Within r2SCAN+rVV10 with HSE06 band edges, Cmcm BaZnOS(001) on Pmn21 Cu2CdSiSe4(010) is found to have a valence offset (film less substrate) of 0.09 eV and a conduction offset (film less substrate) of 1.90 eV. an I4/mmm Sr3Ti2O7(001)/P63/mmc Al5C3N(0001) heterostructure was studied in r2SCAN+rVV10 with HSE06 band edges, where its valence offset (film less substrate) equals -2.36 eV and its conduction offset (film less substrate) equals -1.21 eV. Within r2SCAN+rVV10 with HSE06 band edges, an I4/mmm Ba2HfS4(110)/P-3m1 SrMg2As2(10-11) heterostructure is found to have a valence offset (film less substrate) of -1.37 eV and a conduction offset (film less substrate) of -1.60 eV. F-43m GaAs(110) on F-43m SiGe(110) was studied in r2SCAN+rVV10 with HSE06 band edges (remark: not checked against measurements), where its valence offset (film less substrate) equals -0.27 eV and its conduction offset (film less substrate) equals 0.02 eV.